First-principles data

Task: estimate the PBEsol at r2SCAN's lattice result for a C–Sr defect pair (CO–SrHf) in monoclinic HfO2 (charge +4, at a 3-fold site of O, C1 symmetry, local vibrational mode: the highest of 4, mainly a stretch of O-C) (remark: its lab check passed, but had no case like this).
Answer: harm. freq. 1471 cm^-1

Task: estimate the r2SCAN+rVV10 result for the band of the bend of CH bonded to two C and Hf (the 4th highest in wavenumber of 5 such; 2 modes per cell) at the reacting site before the step O-H* + O-Hf(C5H5)(NMe2)2* → (O)2Hf(C5H5)(NMe2)* + HNMe2 (earlier: HfCp(NMe2)3 binds at O-H and loses NMe2 as HNMe2) on amorphous SiO2 with 4.1 OH per nm² (1.5 nm² cell) (remark: such values missed their lab check in r2SCAN+rVV10; one small patch, and a learned potential made the glass).
Answer: intensity-weighted mean harmonic frequency 919 cm^-1 and harmonic wavenumber after deuteration (H → D) 742 cm^-1

Task: estimate the r2SCAN+rVV10 result for a loss peak (mostly the bend of NH bonded to two Si) in the infrared difference spectrum (after less before, reacting groups only, field normal to the surface, 20 cm-1 line width) of the step N-H* + Hf(NMe2)4 → N-Hf(NMe2)3* + HNMe2 on NH2/NH-terminated β-Si3N4(0001) (6.0 NH2 nm⁻², 6.0 NH nm⁻²) (1.5 nm² per periodic cell) (remark: such values missed their lab check in r2SCAN+rVV10; the product may have lower forms).
Answer: harm. freq. 1224 cm^-1

Task: estimate the rev-vdW-DF2 result for the band of the bend of SiH bonded to two Cl and Ge (the higher in wavenumber of 2 such; one mode per cell) at the reacting site after the step SiH2Cl2(g) → SiHCl2* + H* (at two bonded surface atoms (bare Ge and bare Ge)) on (110)-oriented silicon with hydrogen surface termination outside the reaction site (1.3 nm² per periodic cell) (remark: the product may have lower forms).
Answer: harm. freq. 753 cm^-1

Q: What does HSE06 at r2SCAN's lattice give for a Mg–O defect pair (Mg(Si)–O(i)) in 4H-SiC (4H polytype, charge 0, Cs symmetry, local vibrational mode: the only one, mainly a stretch of C-O)?
A: The harm. freq. is 1391 cm^-1.

Task: estimate the r²SCAN result for a N–N defect pair (NO–NO) in α-Al2O3 (R-3c, No. 167) (charge +2, C1 symmetry, local vibrational mode: the only one, mainly a stretch of N-N) (remark: its lab check passed, but had no case like this).
Answer: harm. freq. 1350 cm^-1 and harmonic LVM frequency (defect nitrogen pair as ¹⁵N¹⁵N instead of ¹⁴N¹⁴N) 1305 cm^-1